First-principles data

The band of the Si-H stretch of SiH bonded to two Cl and O (one mode per cell) at the reacting site after the step O-H* + SiHCl3 → O-SiHCl2* + HCl on amorphous SiO2 with 4.1 OH per nm² (1.5 nm² cell) was studied in rev-vdW-DF2 (remark: not checked against measurements; one small patch, and a learned potential made the glass; the product may have lower forms), where its IR intensity per cell with the field normal to the surface equals 8.2 km/mol.
Within DFT-PBEsol, the band of the O-H stretch of OH bonded to Al (one mode per cell) at the reacting site before the step O-H* + SiMe3(NMe2) → O-SiMe3* + HNMe2 on amorphous Al2O3 with 7.2 OH per nm² (1.1 nm² cell) (remark: not checked against measurements; one small patch, and a learned potential made the glass; rough, from few k-points) is found to have an in-plane IR intensity per cell (x + y) of 30 km/mol.